{"compound": "PdPt5Ge3", "space_group": "Amm2", "system": "(010) surface, 11.8 Å film", "method": "DFT (PBEsol)", "mean nearest-neighbour (NN) spacing [Å]": 2.482, "extent of the slab's atomic coordinates along the surface normal [Å]": 9.941, "minimum nearest-neighbour distance [Å]": 2.368}
{"compound": "WIrO4", "space_group": "Cmmm", "system": "neutral H interstitial, 24-atom cell, from the pure elements", "method": "TPSS", "remark": "doubtful: it includes the strain energy of another functional's geometry", "E_form [eV]": 0.96}
{"compound": "W2S3Se", "space_group": "Pm", "system": "sheet, 1-layer-thick film", "method": "HSE06@PBE", "remark": "doubtful", "electron affinity χ [eV]": 3.56}
{"compound": "W3Mo2", "system": "(100) film, thickness ≈ 13 Å, indexed as {211} in the underlying cubic cell, Ta substituted for the outermost W", "method": "DFT (PBE)", "mean nearest-neighbour (NN) spacing [Å]": 2.703, "thickness excluding van der Waals radii [Å]": 11.50, "substituent–host nearest-neighbor distance in the film [Å]": 2.655}
{"compound": "HfSSe", "space_group": "P-3m1", "system": "P substitutional on S, sublattice concentration 1/8", "method": "HSE06 hybrid DFT", "remark": "doubtful", "net μ_spin per cell [Bohr magnetons]": 0.000, "max. atomic spin moment ms [Bohr magnetons]": 0.000}
{"compound": "GaAl5As6", "space_group": "C2/m", "system": "neutral native As interstitial, 36-atom host supercell", "method": "DFT (PBE)", "electronic DOS in a window of about ±0.4 eV centered on the Fermi energy [states/eV per atom]": 0.224}
{"compound": "Ir5CoAl6", "space_group": "Cmmm", "system": "(010) slab, 12.7 Å slab", "method": "DFT-LDA", "vacuum work function [eV]": 5.14}
{"compound": "NbVO5", "space_group": "Cm", "system": "(010) slab, 7.4 Å slab", "method": "r2SCAN meta-GGA", "calculated minimum direct band gap [eV]": 2.306}
{"compound": "WMoS2Se2", "space_group": "P-6m2", "system": "As substituting for Se, 1 in 8", "method": "DFT-LDA", "calculated energy of the lowest unoccupied state relative to the highest occupied state [eV]": 0.000}
{"compound": "Nb2Cr2CN", "space_group": "P4mm", "system": "W substitutional on Nb (next to 4 C and 1 N), sublattice concentration 1/8", "method": "DFT (PBEsol)", "electronic DOS in a window of about ±0.4 eV centered on the Fermi energy [states/eV per atom]": 0.442}
{"compound": "ilmenite magnesium metastannate", "system": "Sb substitutional on Mg, sublattice concentration 1/8", "method": "r2SCAN meta-GGA", "lattice parameter a [Å]": 5.353, "cell parameter along the c axis [Å]": 14.14, "⟨d⟩ from the doped site to its 6 NNs [Å]": 2.271, "ΔV_atom/V_atom [%]": 3.644}
{"compound": "ZrSnSe4", "space_group": "P2/m", "system": "sheet, 2-layer", "method": "rev-vdW-DF2", "remark": "doubtful: the average over energy may be far from the value at the Fermi level itself, and can even change the other way", "electronic DOS in a window of about ±0.2 eV centered on the Fermi energy [states/eV per atom]": 0.236}
{"compound": "HgZn3S4", "space_group": "P-4m2", "system": "(001) biaxial strain ε∥ = +1.2%, ordered-cell indexing", "method": "HSE06 hybrid DFT", "calculated largest Eg near the Fermi energy [eV]": 2.303, "calculated energy of the lowest unoccupied state relative to the highest occupied state [eV]": 2.303}
{"compound": "tetragonal BaTiO3", "space_group": "P4mm", "system": "neutral Ti vacancy, 40-atom cell", "method": "optB86b-vdW", "net μ_spin per cell [Bohr magnetons]": 3.954, "max. atomic spin moment ms [Bohr magnetons]": 0.455}
{"compound": "GaAl3O6", "space_group": "R3", "system": "Zn substitutional on Al (site 1 of 3), sublattice concentration 1/12", "method": "PBE+D3(BJ)", "net μ_spin per cell [Bohr magnetons]": 1, "max. atomic spin moment ms [Bohr magnetons]": 0.113}
{"compound": "Ge5SnN8", "space_group": "Pm", "system": "neutral Ge vacancy (site 1 of 5), 28-atom cell", "method": "HSE06 hybrid DFT", "calculated energy of the lowest unoccupied state relative to the highest occupied state [eV]": 0.651, "net μ_spin per cell [Bohr magnetons]": 4, "max. atomic spin moment ms [Bohr magnetons]": 0.649}